We ran r2SCAN on Ca₂LaTi₂N₅ (I4/mmm, #139) and found that its B_0 is 144 GPa. When Z-phase CrTaN (P4/nmm) is calculated with PBEsol, the B_0 is 325 GPa. When Gd₄MgMnCr₂O₁₂ (P-1, #2) is calculated with r2SCAN+U, the B_0 is 187 GPa. We ran PBEsol on La₂₀Mn₈AgC₁₂Sb₇ (Fm-3m, #225) and found that its B_0 is 73 GPa. When Ti₅ReO₁₂ (P2/c, #13) is calculated with r2SCAN+U, the B_0 is 193 GPa. We ran r2SCAN+rVV10 on Fe₂(S₂)(SO₄)₂·22H₂O (P-1, #2) and found that its B_0 is 19 GPa. We ran r2SCAN on LuYMgSnO₆ (Pc, #7) and found that its B_0 is 163 GPa. When NaFeSe₂ (P3m1, #156) is calculated with r2SCAN, the B_0 is 34 GPa. When LiCuMn₃Se₄ (P-42m, #111) is calculated with r2SCAN, the B_0 is 49 GPa. When cadmium tin diarsenide (CdSnAs₂) (Pna2₁, #33) is calculated with r2SCAN+rVV10, the B_0 is 57 GPa. We ran r2SCAN on LiTiMoS₄ (Imma, #74) and found that its B_0 is 65 GPa. When Al₃CrO₆ (P-31c, #163) is calculated with r2SCAN+U, the B_0 is 245 GPa. When Fe₂MoO₆ (Cc, #9) is calculated with r2SCAN+U, the B_0 is 167 GPa. We ran r2SCAN on rhombohedral cesium triiodogermanate and found that its B_0 is 10 GPa. We ran r2SCAN on Co2MnO5(OH) (Pmn21) and found that its B_0 is 227 GPa. We ran r2SCAN on Mn₂Si₃O₈ (P222₁, #17) and found that its B_0 is 51 GPa.